Computed values

- La<sub>2</sub>O<sub>6</sub>Te (space group P2<sub>1</sub>2<sub>1</sub>2<sub>1</sub>): r2SCAN Bader volume averaged over La sites 18.9 Å3, Bader volume averaged over Te sites 8.6 Å3, Bader volume averaged over O sites 15.0 Å3
- AgBa<sub>2</sub>In<sub>4</sub>Pt<sub>3</sub> (space group P-4m2): r2SCAN Bader volume averaged over Ba sites 26.5 Å3, Bader volume averaged over Pt sites 29.5 Å3, Bader volume averaged over Ag sites 23.2 Å3, Bader volume averaged over In sites 21.4 Å3
- antifluorite Li2S (space group Fm-3m): r2SCAN Bader volume averaged over Li sites 3.5 Å3, Bader volume averaged over S sites 39.0 Å3
- Ga<sub>2</sub>Pd<sub>3</sub>Pt<sub>3</sub> (space group Pmmm): r2SCAN Bader volume averaged over Pd sites 14.8 Å3, Bader volume averaged over Pt sites 17.3 Å3, Bader volume averaged over Ga sites 11.0 Å3
- AgO<sub>8</sub>P<sub>2</sub>Ru (space group C2/m): r2SCAN Bader volume averaged over Ag sites 18.3 Å3, Bader volume averaged over Ru sites 10.0 Å3, Bader volume averaged over P sites 2.9 Å3, Bader volume averaged over O sites 14.3 Å3
- Ca<sub>5</sub>MnS<sub>6</sub> (space group C2/m): r2SCAN Bader volume averaged over Ca sites 13.1 Å3, Bader volume averaged over Mn sites 12.8 Å3, Bader volume averaged over S sites 31.2 Å3
- CaAg3In3 (space group Pmmn): r2SCAN Bader volume averaged over Ca sites 16.3 Å3, Bader volume averaged over Ag sites 24.1 Å3, Bader volume averaged over In sites 24.3 Å3
- HgSbTe<sub>3</sub>Tl (space group Cmc2<sub>1</sub>): r2SCAN+rVV10 Bader volume averaged over Tl sites 30.8 Å3, Bader volume averaged over Hg sites 24.8 Å3, Bader volume averaged over Sb sites 25.2 Å3, Bader volume averaged over Te sites 37.2 Å3
- C<sub>5</sub>H<sub>11</sub>N (space group P2<sub>1</sub>/c): r2SCAN+rVV10 Bader volume averaged over C sites 8.1 Å3, Bader volume averaged over H sites 6.7 Å3, Bader volume averaged over N sites 12.5 Å3
- La3CoIn3Sn2 (space group P-62m): r2SCAN Bader volume averaged over La sites 24.6 Å3, Bader volume averaged over Co sites 19.3 Å3, Bader volume averaged over In sites 26.4 Å3, Bader volume averaged over Sn sites 34.2 Å3
- La3PSe2 (space group P-3m1): r2SCAN+rVV10 Bader volume averaged over La sites 23.1 Å3, Bader volume averaged over P sites 32.1 Å3, Bader volume averaged over Se sites 33.2 Å3
- AlPS<sub>4</sub> (space group P2<sub>1</sub>/c): r2SCAN+rVV10 Bader volume averaged over Al sites 5.3 Å3, Bader volume averaged over P sites 10.4 Å3, Bader volume averaged over S sites 30.8 Å3